We ran HSE06 hybrid DFT on ZnCd$_{2}$S$_{2}$Te (P3m1, trigonal) and found that its calculated largest energy gap near the Fermi level is 1.277 eV and its calculated gap between the highest occupied and lowest unoccupied levels is 1.277 eV.

When NbYO$_{4}$ (P2/c, monoclinic) is calculated with GLLB-SC, the calculated largest energy gap near the Fermi level is 5.922 eV and the calculated gap between the highest occupied and lowest unoccupied levels is 5.922 eV. Experiment gives NbYO4 (C2/c) an optical gap of 4.4 eV (luminescence excitation spectrum).

When hexagonal perovskite Ru$_{2}$CaBa$_{3}$O$_{9}$ is calculated with N12 (remark: not the ground state; doubtful: a missing or small moment may come from starting with too little spin, or none), the calculated largest energy gap near the Fermi level is 0.233 eV and the calculated gap between the highest occupied and lowest unoccupied levels is 0.233 eV.

When a Rh dopant on a Be site (Rh$_\text{Be}$) in zinc blende BeS (1-in-27 replacement) is calculated with HSE06 hybrid DFT (remark: doubtful), the calculated largest energy gap near the Fermi level is 1.696 eV. When undoped BeS (F-43m) is measured, the band gap is 5.5 eV.